Simulation summary

HfTiCr4 (F-43m), 1 + 1 superlattice by MS-B86bl → formation energy 0.02 eV/atom
K4ZnCdPbSn (Cm) by PET-MAD-S 1.6 (machine-learned potential) → V/N 37.5 Å³/atom
tetragonal Mo2B (I4/mcm) by r2SCAN+rVV10 → formation energy -0.34 eV/atom [experiment: formation enthalpy -25.5 kcal/mol (298 K)]
Gd2VAsO8 (Pmma), 2/2 superlattice by GGA-PBEsol → calculated density 5.825 g/cc, nearest-neighbor distance averaged over all atoms 1.807 Å, cell parameter a 7.163 Å, b-axis lattice constant 7.163 Å, c 6.316 Å, average distance from V to its 4 nearest neighbors 1.709 Å
V2InC (P63/mmc) by GGA-PBEsol → formation energy -0.44 eV/atom
ZrNbMo2SiGe (P21), 2/2 superlattice by r2SCAN+D3(BJ)-ATM → formation energy -0.58 eV/atom
Ti2Al3Pt3 (R-3m), 2/2 superlattice by GGA-PBEsol (remark: doubtful: the average over energy may be far from the value at the Fermi level itself, and can even change the other way) → density of states N(E) averaged over approximately E_F ± 0.4 eV 0.627 states/eV per atom
RbZnAs (P63/mmc) by PET-MAD-S 1.6+D3(BJ) (machine-learned potential) → bulk modulus K 36 GPa
MnCoN2 (P-4m2), 2/2 superlattice by r²SCAN → density of states N(E) averaged over approximately E_F ± 0.4 eV 0.687 states/eV per atom
Ba4Cu3Ag3 (P21/m), 2/2 superlattice by PET-OMat-S (machine-learned potential) → V/N 32.1 Å³/atom
GaSe, 2D slab, bilayer, 180° twist, Se on top of Se by HSEsol → theoretical min. direct gap 2.402 eV
AgHgAl2O4 (P-6m2) by r²SCAN → density of states N(E) averaged over approximately E_F ± 0.4 eV 0.301 states/eV per atom
NbMoWAl (P4/mmm), 2/2 superlattice by HSE → formation energy 0.01 eV/atom
CoInSn (P4/mbm), 1 + 1 superlattice by r²SCAN → density of states N(E) averaged over approximately E_F ± 0.4 eV 0.632 states/eV per atom, isotropic shear modulus μ (Hill approximation) 52.89 GPa, Hill-averaged Young's modulus 134.5 GPa, Poisson's ratio (Voigt–Reuss–Hill average) 0.271, polycrystalline longitudinal sound velocity 4.380 km/s, transverse sound velocity v_t of the polycrystalline aggregate 2.455 km/s
Mg2Y3Zn (P-3m1) by GGA-PBEsol → V/N 24.7 Å³/atom
MgNbCo2 (Fm-3m) by r²SCAN → magnetic moment 0.26 μB per atom